First-principles data

At the MACE-MPA-0 (machine-learned potential) level, the (10-10) surface of Au5Sn (R32) (7.4 Å film) shows a surface energy of 0.58 J/m².